DFT results

DFT-PBE gives monoclinic ordered Sn0.2Si0.8 (No. 12) (remark: doubtful: a label or description may not fit the structure that was computed) a lattice parameter along the a axis of 6.625 angstrom, a cell length b of 3.827 angstrom, a c-axis lattice parameter of 17.12 angstrom and a conventional-cell β of 97.36 °.